When PbSnTe3 in Pnma is calculated with r2SCAN+rVV10, the mass per unit volume is 7.01 g/cc, the energy relative to the most stable decomposition products is 46 meV per atom, the cohesive energy Ec is 3.08 eV atom⁻¹ and the DOS at the Fermi level is 0.13 per eV per atom.
When ordered In0.5Al0.5Br3 in R3 is calculated with r2SCAN+rVV10, the formation energy from the elements is -1.12 eV atom⁻¹.